DFT results

| formula | symmetry | system | functional | result |
|---|---|---|---|---|
| orthorhombic Al$_3$W | Pmm2 | - | mBEEF | average DOS within approximately ±0.4 eV of the Fermi level 0.321 states/eV per atom |
| Co9AgCu2 | C2/m | Au substituting for Cu, 1 in 8 | r²SCAN | average DOS within approximately ±0.4 eV of the Fermi level 0.807 states/eV per atom; spin polarisation near the Fermi level -67.40 %; net μ$_{spin}$ per cell 68.75 μ_B; max. atomic spin moment m$_s$ 2.028 μ_B |